DD-PBE0 on HSE06 geometries predicts that Si on Al's site next to interstitial N in wurtzite AlN in P63mc (charge +1, spin 1/2, about Cs symmetry, nucleus: Al with 4 N at 1.86 to 1.88 Å, 2.9 Å from the atom with the most spin) (remark: the isotropic part lacks core polarization) has a ²⁷Al isotropic hyperfine coupling constant of -12.9 MHz and an axial part b of the aluminum-27 hyperfine interaction (A∥ = A_iso + 2b) of 0.51 MHz.